compound	symmetry	case	method	remark	result
a-Ga-Zn-O (cation ratio Ga:Zn = 5:1)	-	Zn atom (bonded to 4 O; 3.23 Å from the defect) at interstitial H (charge -1; as H on metal; nearest metals Ga at 1.6 Å, Zn at 2.0 Å, Ga at 3.1 Å, Zn at 3.1 Å and Zn at 3.2 Å)	DFT (r2SCAN)	not checked against measurements; a learned potential made the glass; usually not the lowest form at this charge; includes a lasting rearrangement of the glass; without the cell's charged background, about 0.2 eV higher per unit of positive charge; with the core hole its sign may differ	initial-state contribution to the Zn 1s binding energy shift from the average over Zn atoms in the defect-free film -0.33 eV; initial-state chemical shift of the Zn 1s XPS binding energy from the same atom's defect-free value 0.01 eV
Si(001) with an overlayer of SiO₂	-	Si dangling bond (backed by three Si, a model of the Pb1 centre) with added S (charge +1; at the interface; nearest its centre are S at 1.1 Å, Si at 1.1 Å and Si at 2.4 Å) in a stack	PBEsol on HSE06 geometries	atoms' shifts narrowly missed their lab check; one small model of the interface	initial-state shift in the 2p binding energy of one silicon atom caused by the defect centered 1.1 Å away 0.80 eV; initial-state shift in the 2p binding energy of one silicon atom caused by the defect centered 2.4 Å away 0.61 eV; initial-state shift in the 2p binding energy of one silicon atom caused by the defect centered 2.6 Å away 0.12 eV; initial-state shift in the 2p binding energy of one silicon atom caused by the defect centered 3.0 Å away 0.22 eV; initial-state shift in the 2p binding energy of one silicon atom caused by the defect centered 3.1 Å away 0.39 eV; defect-induced initial-state O 1s binding-energy shift averaged over 2 atoms 3.4 Å from the defect center 0.12 eV
Sr adatom on a free-standing InSe monolayer containing a single top-layer Se vacancy	-	at the lowest-energy site	r2SCAN+rVV10	a lower state that displaces an atom of the sheet isn't counted	height above the mid-plane of the sheet -4.41 Å; Bader charge of Sr 1.53 e; Hirshfeld moment on Sr 0.00 Bohr magnetons; spin moment of the whole cell (N↑ − N↓) 0.0 Bohr magnetons; minimum Sr–Se separation 2.87 Å
NiAl	Pm3̄m	Sb dissolved, element-rich limits at μi = μi(pure element) or where a vacancy formation energy reaches zero, other compounds neglected	PBEsol on r2SCAN geometries	the same calculation in r2SCAN missed its lab check; may not be converged with the cell's size; this route is in doubt	equilibrium activation energy for diffusion by the Ni vacancy mechanism, relative to its most stable site (Ni-rich limit) 6.36 eV; Al-rich equilibrium activation enthalpy of diffusion via V_Ni, with its most stable site as the zero of energy 3.00 eV
clean W(110) surface	-	band of the symmetric W-O stretch of O bonded to Mo and three W (one mode per cell) at the reacting site after the step MoO2Cl* → MoO2* + Cl* (earlier: MoO2Cl2 dissociates at its bond to Cl), 1.1 nm² per periodic cell	rev-vdW-DF2	not checked against measurements; other bonds also changed, which the equation doesn't show; the product may have lower forms	absolute IR intensity A per cell (E-field perpendicular to the surface) 1.1 km/mol
low quartz (SiO₂)	-	pair made of germanium at the silicon position and the potassium interstitial (Ge_Si–Kᵢ), charge 0, spin 1/2, about C1 symmetry, nucleus: O with 1 Si at 1.60 Å, 1 Ge at 1.86 Å and 1 K at 2.46 Å, 1.86 Å from the atom with the most spin	hybrid DFT (HSE06)	this charge is never the stable one	PAW-sphere p spin population of the atom 0.030 electrons
reaction IrCl(CO)₃* → IrCl(CO)₂* + CO* on the Al/Ir termination of IrAl(110) precovered by CH₃ at 5.9 per nm²	-	slab cell with a surface area of 1.02 nm²	RPBE//rev-vdW-DF2	-	ETS − EIS, with the adsorbed reactant as initial state 0.40 eV; ETS − E(gas-phase reactant) 0.12 eV; transition-state destabilisation relative to the clean surface, both energies referenced to the gas (positive = less stable) 1.55 eV
H₂ adsorbed on Mo(321) with a precoverage of 2.7 CH₂CHCH₂ nm⁻²	-	slab cell with a surface area of 1.11 nm²	rev-vdW-DF2	-	net atoms-in-molecules (AIM) charge of the adsorbate -0.16 e; work function shift upon adsorption 0.08 eV; highest harmonic vibrational frequency of the adsorbate 2700 cm^-1
gaseous In(Me-amd)	-	name: (N,N'-dimethylacetamidinato)indium	binary-encounter-Bethe (BEB) theory on Hartree-Fock orbitals with an ωB97M-V threshold	not checked against measurements	total cross section for ionization by electron impact at 8 eV 0.293 Å²; total cross section for ionization by electron impact at 10 eV 1.38 Å²; total cross section for ionization by electron impact at 12 eV 2.35 Å²
otherwise clean (110)-oriented InP surface	-	reaction AsH2C(CH3)3(g) + CH3* → AsHC(CH3)3* + CH4(g) (exchange with a surface group; the molecule's H atom bonds to the surface group's C atom, and the rest of the molecule stays on the surface) at a surface In atom, with an H-terminated P neighbour, 1.47 nm² supercell	rev-vdW-DF2//r2SCAN+rVV10	not checked against measurements	activation energy from the adsorbed state 1.01 eV; ETS − E(separated reactants) 0.11 eV; barrier for the back reaction of the adsorbed products 1.39 eV
monoclinic ZrO2	P21/c	F on O's site next to Hf on Zr's site, charge +1, on the O site with 3 Zr at 2.05 to 2.16 Å	DFT (r2SCAN)	-	O Bader charge (one atom, 2.1 Å from the defect center) -1.30 e; O Bader charge (one atom, 2.2 Å from the defect center) -1.30 e; O Bader charge (one atom, 2.3 Å from the defect center) -1.35 e; O Bader charge (one atom, 2.4 Å from the defect center) -1.36 e; Zr Bader charge (one atom, 2.8 Å from the defect center) 2.67 e; avg. Bader charge (2 O sites, 3.0 Å from defect center) -1.35 e
reaction ScCp2Cl* → Sc(cyclo[CCHCHCHCH])CpCl* + H* on Al/Sc-terminated Al3Sc(111) precovered with 10.3 Sc per nm²	-	slab cell with a surface area of 2.03 nm²	harmonic transition-state theory on optB88-vdW//rev-vdW-DF2	the same calculation in rev-vdW-DF2 missed its lab check on clean surfaces' barriers; the program warned about an electronic state; an adsorbed state may be short-lived; it may split as it lands; the surface itself rearranges; may be too fast, as any rise to the separated fragments isn't counted	log10 of the forward rate constant in s⁻¹ at 200 °C 12.9; log10 of the forward rate constant in s⁻¹ at 300 °C 13.0; log10 of the forward rate constant in s⁻¹ at 400 °C 13.1
β-Si3N4(0001) with 6.0 NH2 and 6.0 NH per nm²	-	reaction N-InMe2* + N2H4 → N-InMe(NHNH2)* + CH4 (co-reactant's ligand exchange; following N-H* + InMe3 → N-InMe2* + CH4; the grafted In is bonded to one N and two NH2 of the surface), 1.50 nm² cell	r2SCAN+rVV10	-	d(In–N) of the new bond in the product 2.15 Å
gaseous Bi(NMe2)3	-	name: tris(dimethylamido)bismuth	G0W0@ωB97X-D3(BJ)//ωB97X-D3(BJ)	-	vertical ionization energy from occupied level 1 (counted from the HOMO, degenerate levels as one) 7.6 eV
elementary reaction SiH₂I₂* → SiH₂I* + I* on the Si-terminated (111) surface of C54-phase TiSi₂ at a preadsorbed Cl coverage of 10.3 nm⁻²	-	slab cell with a surface area of 1.36 nm²	optB88-vdW//rev-vdW-DF2	the same calculation in rev-vdW-DF2 missed its lab check on clean surfaces' barriers; the surface itself rearranges; the layer rearranges into a higher form than its reference, and a lower one may exist; an adsorbed state may be short-lived; the layer rearranges into a lower form than its reference; the layer has a lower arrangement that the search missed; the barrier may be too high, as the path starts above the reactants' lowest state; counts from the reactant's rearranged layer; the top may be too high, as its layer is in a higher form than the reactant's; may include a further rebuilding of the surface; no saddle was found on the path	energy of the highest point on the proposed reaction path with respect to the isolated adsorbed products 2.33 eV
the aqueous reaction NH2OH + SiH3(GeH3) → GeH3(ONH2) + SiH4	-	undissociated molecules at 1 mol/L in pure water, no explicit solvent	LC-ωPBE-D3(BJ)/SMD//B3LYP-D4	checked against only a few measurements	reaction Gibbs energy ΔrG at 25 °C 5.7 kJ mol⁻¹